DFT results

formula  symmetry  case  theory  remark  work function [eV]
YCuP  -  thin film exposing the (112̄0) face, roughly 8 angstroms thick, using the ordered phase's crystallographic axes, outermost copper atoms replaced by gold  TASK  -  4.30
Rh₅CoAl₄  #123  (110) surface plane, 6.3 Å thick layer  DFT (r2SCAN)  -  4.75
V₃Ag₂  #139  (110) surface plane, 4.2 Å thick layer  BEEF-vdW  -  4.51
Mg₂RhAl₃  #194  (101̄0) surface plane, 13.6 Å thick layer  hybrid DFT (HSE06)  -  3.82
TaV₅W₆  #71  (001) surface plane, 6.5 Å thick layer  DFT (r2SCAN)  -  4.91
perovskite rubidium copper trifluoride  #140  (100) surface plane, 11.8 Å thick layer  DFT (r2SCAN)  -  6.04
Sr₂MgZnBi₄  #119  (100) surface plane, 11.4 Å thick layer  HISS  -  3.98
Zr4NbPd3  P4/mmm  (110) surface, 9.6 Å film  hybrid DFT (HSE06)  -  3.95
CaY2Cu6  P6/mmm  (10-10) surface, 6.3 Å film  r²SCAN+SOC  -  3.68
La₂PtSe  #194  (112̄0) surface plane, 10.3 Å thick layer  DFT (PBEsol)  -  2.85
Ca₃Ag₂Zn  #65  (100) surface plane, 7.7 Å thick layer  rev-vdW-DF2  -  3.12
FeNi₆  #139  (100) surface plane, 6.1 Å thick layer  DFT (PBEsol)  -  4.57
Ti₆Bi₂P  -  thin film exposing the (101̄0) face, roughly 12 angstroms thick, using the ordered phase's crystallographic axes, outermost titanium atoms replaced by zirconium  hybrid DFT (HSE06)  -  3.79
Sc₅In₂Al  #139  (100) surface plane, 11.1 Å thick layer  DFT (PBEsol)  -  3.59
NaO3  Imm2  (110) surface, 13.4 Å film  DFT (LDA)  -  4.55
HfTi₂Al₄  #139  (101) surface plane, 12.4 Å thick layer  r²SCAN+SOC  -  4.49
Ti4Mo3  -  (10-11) film, about 11 Å thick ({433} on the underlying cubic axes), with Ta for the outermost Ti  DFT (PBEsol)  -  3.63
SrPtGa  P-6m2  (11-20) surface, 10.8 Å film  DFT (PBEsol)  -  3.39
YNbSn  P4/nmm  (100) surface, 4.2 Å film  DFT (r2SCAN)  -  3.38
NiAsS  Pca21  (010) surface, 11.2 Å film  DFT (PBEsol)  doubtful: a label or description may not fit the structure that was computed  4.88
Hf6AlAs2  P-62m  (10-10) surface, 6.3 Å film  DFT (r2SCAN)  -  3.83
TiIrO₄  #31  (010) surface plane, 9.1 Å thick layer  hybrid DFT (HSE06)  -  6.64
Bi₂AsTe  #166  (101̄0) surface plane, 3.9 Å thick layer  hybrid DFT (HSE06)  doubtful  4.79
IrInO₄  #13  (001) surface plane, 7.9 Å thick layer  DFT (r2SCAN)  -  5.91
Ag₂Al  #129  (100) surface plane, 8.6 Å thick layer  hybrid DFT (HSE06)  -  4.02
BaCa₄Zn  #123  (110) surface plane, 5.4 Å thick layer  r²SCAN+SOC  -  2.61
manganese disilicide (MnSi₂)  #139  (001) surface plane, 11.0 Å thick layer  DFT (r2SCAN)  doubtful  4.77
Zr₄Ru  #87  (100) surface plane, 11.7 Å thick layer  r²SCAN+SOC  -  3.58
SrNbO3  Pnma  (100) surface, 11.3 Å film  DFT (PBEsol)  -  2.84
Sc₃Zn₄Al₂  #12  (110) surface plane, 7.7 Å thick layer  DFT (PBEsol)  -  4.12
Sc₃Zr  #123  (110) surface plane, 9.0 Å thick layer  hybrid DFT (HSE06)  -  2.79
Mg₅PdAg₄  #123  (110) surface plane, 9.2 Å thick layer  SOGGA  -  4.04